Calculated properties

formula  space group  system  theory  result
AgCoH6K2(11-20) slab  P-3m1, trigonal  film 11.2 angstroms in thickness  DFT-HSE06  computed band gap 3.24 eV
C2Hf2NTa  P3m1, trigonal  -  OFR2  density of states within about 0.2 eV of the Fermi level 0.261 states/eV per atom